rutile-type MnF2; optB86b-vdW; Mn spin moment 4.14 μ_B [observed: ordered moment 5 μB (rutile, for Mn)]
FeB-type MnB (Pnma); revPBE+D3; Mn spin moment 1.76 μ_B